Simulation summary

Formula  Space group  Method  ε′(633 nm)  Im(ε) at 633 nm
Zr2CuAl4  Cmcm  DFT-r2SCAN  7.0  22
rhombohedral V6Rh12Zn  R-3  DFT-r2SCAN  -9.0  49
hexagonal CaIn2  P63/mmc  DFT-r2SCAN  7.3  65
Co2Pt  Immm  DFT-r2SCAN  -8.3  23
tetragonal BaNb4O6  P4/mmm  DFT-r2SCAN  7.1  14
cubic AgInGa  F-43m  DFT-r2SCAN  -35  29
orthorhombic V3W  Immm  DFT-r2SCAN  0.57  25
PdPt8Cu2  C2/m  DFT-r2SCAN  -22  24